Crystal, Symmetry, Functional, Net magnetic moment [μB/atom]
Ta48Ge15Sb, "P1, #1", r²SCAN, 0.00